Crystal & Symmetry & System & Method & Remark & Result & lab value \\
\hline
fluorite-type barium dichloride & - & - & HSE06@PBE & - & calculated E_g^dir 6.937 eV & - \\
niobium(IV) selenide & - & two-dimensional (2D) nanosheet & LDA & - & a 3.399 Å; average nearest-neighbor distance 2.574 Å; distance between the outermost atomic planes 3.332 Å; minimum first-shell distance around Se 2.574 Å; distance from Se to its farthest first-shell neighbor 2.574 Å & - \\
TaNbCN & R3m, No. 160 & (11-20) biaxial strain, ε = +3% & PET-OMat-S (machine-learned potential) & - & E(ε) − E(0) 31.03 meV atom⁻¹; avg. in-plane stress (+ = tension) 13.92 GPa & - \\
rocksalt caesium chloride & Fm-3m, No. 225 & - & LDA & - & electron band mass 2.08 m₀ & - \\
ScBi2FeO6 & R3, No. 146 & (0001) biaxial strain, ε = -1% & PBE & - & volume per atom 13.4 Å^3/atom & - \\
CuAu-ordered Ga2AsSb & P-4m2 & +3% biaxial strain in the (001) plane & PBEsol & - & a 4.303 Å; unit-cell parameter c 5.728 Å; mass per unit volume 5.263 g/cm³; average nearest-neighbor distance 2.560 Å; minimum first-shell distance around Sb 2.638 Å; distance from Sb to its farthest first-shell neighbor 2.638 Å & - \\
MgPbO2 & P4mm, No. 99 & - & rev-vdW-DF2 & - & calculated E_g^dir 1.628 eV & - \\
MgLaTl & P-62m, No. 189 & uniaxial strain ∥ [11-20]: -0.8% & PBE & doubtful & electronic DOS in a window of about ±0.2 eV centered on the Fermi energy 0.268 states/eV per atom & - \\
TaNb2C3 & Amm2, No. 38 & - & PET-OMat-S (machine-learned potential) & - & volume per atom 11.7 Å^3/atom & - \\
Cd3ZnSe4 & Pmc21 & - & r2SCAN & - & volume per atom 27.2 Å^3/atom & - \\
Ca2TiGeO6 & R3 & - & PBE & - & enthalpy of formation -2.67 eV per atom & - \\
In2Ga3AlP6 & P3m1, No. 156 & - & r2SCAN & - & volume per atom 22.1 Å^3/atom & - \\
ordered BaZr0.5Ti0.5O3 & P4/mmm, No. 123 & (100) biaxial strain, ε = -1% & rigid-ion Morse (force field) & - & volume per atom 13.6 Å^3/atom & - \\
rocksalt magnesium monosulfide & Fm-3m, No. 225 & under biaxial strain of +2% in the (001) plane, other dimensions fixed & WC & - & calculated bandgap 2.60 eV & - \\
KCaZrTaO6 & F-43m & at 6 GPa & PBEsol & - & calculated bandgap 2.75 eV & - \\
SnSi2O6 & C222, No. 21 & - & GLLB-SC & - & calculated bandgap 6.18 eV & - \\
Pb2TiSnO6 & I4mm & +0.5% biaxial strain in the (001) plane & revPBE & - & electron band mass 0.83 m₀ & - \\
ordered Ga0.5Al0.5Sb & Pmn21, No. 31 & - & PBE & - & polycrystalline P-wave velocity 4.284 km/s; S-wave velocity of the polycrystalline material 2.495 km/s; Debye temperature Θ_D from the average sound velocity 265.0 K & - \\
mercury(II) selenide & F-43m, No. 216 & in the unit cell of HgS & PBEsol & - & bulk modulus B 94 GPa & unstrained HgSe (zincblende, F-43m): bulk modulus = 51.7 GPa \\
RhPtAl2 & P4/mmm, No. 123 & - & PET-MAD-S 1.6 (machine-learned potential) & - & min. optical phonon freq. at Γ (imag. as negative) 102.2 cm⁻¹ & - \\
dicesium selenide & Fdd2, No. 43 & - & HSE06@PBE & - & calculated E_g^dir 2.931 eV & - \\
Sr2PbTi3O9 & P4/mmm, No. 123 & - & PET-MAD-S 1.6 (machine-learned potential) & - & volume per atom 12.0 Å^3/atom & - \\
1T-platinum ditelluride & - & in the unit cell of VTe2 & vdW-DF-cx & doubtful & average Fermi velocity 6.037 10⁵ m/s & - \\
hcp gold & P63/mmc, No. 194 & shear strain of +1.8% between the [1-100] and [0001] directions & MACE-MPA-0 (machine-learned potential) & - & min. optical phonon freq. at Γ (imag. as negative) 38.18 cm⁻¹ & - \\